ZnTe (space group P63mc), electrons / r2SCAN with spin–orbit coupling / Seebeck coefficient at room temperature and a carrier concentration of 1e+18 cm⁻³: -220 uV/K / Seebeck coefficient at room temperature and a carrier concentration of 1e+19 cm⁻³: -78 uV/K / Seebeck coefficient at room temperature and a carrier concentration of 1e+20 cm⁻³: -60 uV/K
Sr2NI (space group R-3m), electrons / HSE06 with spin–orbit coupling / Seebeck coefficient at room temperature and a carrier concentration of 1e+18 cm⁻³: -521 uV/K / Seebeck coefficient at room temperature and a carrier concentration of 1e+19 cm⁻³: -325 uV/K / Seebeck coefficient at room temperature and a carrier concentration of 1e+20 cm⁻³: -145 uV/K / Seebeck coefficient at room temperature and a carrier concentration of 1e+21 cm⁻³: -39 uV/K
ZnO (zinc oxide) (space group R3m), CB electrons / r2SCAN with spin–orbit coupling / Seebeck coefficient at room temperature and a carrier concentration of 1e+18 cm⁻³: -284 uV/K / Seebeck coefficient at room temperature and a carrier concentration of 1e+19 cm⁻³: -115 uV/K / Seebeck coefficient at room temperature and a carrier concentration of 1e+20 cm⁻³: -32 uV/K
Sr(BF4)2 (strontium tetrafluoroborate) (space group P-3m1), CB electrons / HSE06 with spin–orbit coupling / Seebeck coefficient at room temperature and a carrier concentration of 1e+18 cm⁻³: -446 uV/K / Seebeck coefficient at room temperature and a carrier concentration of 1e+19 cm⁻³: -253 uV/K / Seebeck coefficient at room temperature and a carrier concentration of 1e+20 cm⁻³: -92 uV/K / Seebeck coefficient at room temperature and a carrier concentration of 1e+21 cm⁻³: -22 uV/K
Sr3BN3 (space group P4/mmm), CB electrons / HSE06 with spin–orbit coupling / Seebeck coefficient at room temperature and a carrier concentration of 1e+18 cm⁻³: -359 uV/K / Seebeck coefficient at room temperature and a carrier concentration of 1e+19 cm⁻³: -173 uV/K / Seebeck coefficient at room temperature and a carrier concentration of 1e+20 cm⁻³: -51 uV/K
antiperovskite Y3InC, valence-band holes / r2SCAN with spin–orbit coupling (remark: The undoped crystal's own electrons and holes change the coefficient by 10 μV/K or more up to 10²⁰ per cm³ at 300 K, up to 10²⁰ at 600 K and up to 10²¹ at 900 K, and the second set's often at heavier doping and lower temperature too. Those values, of which some even have their sign reversed, hang on the overlap, and on giving electrons and holes the same relaxation time. r2SCAN can close a real gap. HSE06 gives these bands no gap) / Seebeck coefficient at room temperature and a carrier concentration of 1e+18 cm⁻³: -41 uV/K / Seebeck coefficient at room temperature and a carrier concentration of 1e+19 cm⁻³: -38 uV/K / Seebeck coefficient at room temperature and a carrier concentration of 1e+20 cm⁻³: 8 uV/K / Seebeck coefficient at room temperature and a carrier concentration of 1e+21 cm⁻³: 55 uV/K
TbH2Br (space group R-3m), CB electrons / HSE / Seebeck coefficient at room temperature and a carrier concentration of 1e+18 cm⁻³: -620 uV/K / Seebeck coefficient at room temperature and a carrier concentration of 1e+19 cm⁻³: -423 uV/K / Seebeck coefficient at room temperature and a carrier concentration of 1e+20 cm⁻³: -237 uV/K / Seebeck coefficient at room temperature and a carrier concentration of 1e+21 cm⁻³: -102 uV/K
SrS2 (strontium disulfide) (space group I4/mcm), CB electrons / r2SCAN with spin–orbit coupling / Seebeck coefficient at room temperature and a carrier concentration of 1e+18 cm⁻³: -592 uV/K / Seebeck coefficient at room temperature and a carrier concentration of 1e+19 cm⁻³: -394 uV/K / Seebeck coefficient at room temperature and a carrier concentration of 1e+20 cm⁻³: -207 uV/K / Seebeck coefficient at room temperature and a carrier concentration of 1e+21 cm⁻³: -78 uV/K
high-temperature monoclinic bismuth phosphate, valence-band holes / HSE06 with spin–orbit coupling / Seebeck coefficient at room temperature and a carrier concentration of 1e+18 cm⁻³: 552 uV/K / Seebeck coefficient at room temperature and a carrier concentration of 1e+19 cm⁻³: 355 uV/K / Seebeck coefficient at room temperature and a carrier concentration of 1e+20 cm⁻³: 171 uV/K / Seebeck coefficient at room temperature and a carrier concentration of 1e+21 cm⁻³: 55 uV/K
Ca2Zn2As3 (space group C2/m), CB electrons / r2SCAN with spin–orbit coupling (remark: The undoped crystal's own electrons and holes change the coefficient by 10 μV/K or more up to 10¹⁸ per cm³ at 600 K and up to 10¹⁹ at 900 K, and the second set's often at heavier doping and lower temperature too. Those values, of which some even have their sign reversed, hang on the gap, and on giving electrons and holes the same relaxation time. r2SCAN usually makes a gap too narrow. HSE06 gives these bands a gap of 0.80 eV) / Seebeck coefficient at room temperature and a carrier concentration of 1e+18 cm⁻³: -440 uV/K / Seebeck coefficient at room temperature and a carrier concentration of 1e+19 cm⁻³: -253 uV/K / Seebeck coefficient at room temperature and a carrier concentration of 1e+20 cm⁻³: -106 uV/K / Seebeck coefficient at room temperature and a carrier concentration of 1e+21 cm⁻³: -14 uV/K
HgZnS2 (space group P-4m2), CB electrons / r2SCAN with spin–orbit coupling / Seebeck coefficient at room temperature and a carrier concentration of 1e+18 cm⁻³: -224 uV/K / Seebeck coefficient at room temperature and a carrier concentration of 1e+19 cm⁻³: -78 uV/K / Seebeck coefficient at room temperature and a carrier concentration of 1e+20 cm⁻³: -23 uV/K
LiOH·H2O (space group C2/m), electrons / HSE06 with spin–orbit coupling / Seebeck coefficient at room temperature and a carrier concentration of 1e+18 cm⁻³: -419 uV/K / Seebeck coefficient at room temperature and a carrier concentration of 1e+19 cm⁻³: -227 uV/K / Seebeck coefficient at room temperature and a carrier concentration of 1e+20 cm⁻³: -76 uV/K
chalcopyrite silver aluminum sulfide (space group I-42d), valence-band holes / HSE06 with spin–orbit coupling / Seebeck coefficient at room temperature and a carrier concentration of 1e+18 cm⁻³: 743 uV/K / Seebeck coefficient at room temperature and a carrier concentration of 1e+19 cm⁻³: 545 uV/K / Seebeck coefficient at room temperature and a carrier concentration of 1e+20 cm⁻³: 349 uV/K / Seebeck coefficient at room temperature and a carrier concentration of 1e+21 cm⁻³: 163 uV/K
Mg2B24C (space group P-4n2), valence-band holes / HSE06 with spin–orbit coupling / Seebeck coefficient at room temperature and a carrier concentration of 1e+18 cm⁻³: 617 uV/K / Seebeck coefficient at room temperature and a carrier concentration of 1e+19 cm⁻³: 421 uV/K / Seebeck coefficient at room temperature and a carrier concentration of 1e+20 cm⁻³: 241 uV/K / Seebeck coefficient at room temperature and a carrier concentration of 1e+21 cm⁻³: 81 uV/K
Na2SrP4O12 (space group P4/nbm), electrons / HSE06 with spin–orbit coupling / Seebeck coefficient at room temperature and a carrier concentration of 1e+18 cm⁻³: -404 uV/K / Seebeck coefficient at room temperature and a carrier concentration of 1e+19 cm⁻³: -214 uV/K / Seebeck coefficient at room temperature and a carrier concentration of 1e+20 cm⁻³: -68 uV/K
Zn2VO3(PO4) (space group Cm), valence-band holes / HSE06 with spin–orbit coupling / Seebeck coefficient at room temperature and a carrier concentration of 1e+18 cm⁻³: 585 uV/K / Seebeck coefficient at room temperature and a carrier concentration of 1e+19 cm⁻³: 388 uV/K / Seebeck coefficient at room temperature and a carrier concentration of 1e+20 cm⁻³: 196 uV/K / Seebeck coefficient at room temperature and a carrier concentration of 1e+21 cm⁻³: 55 uV/K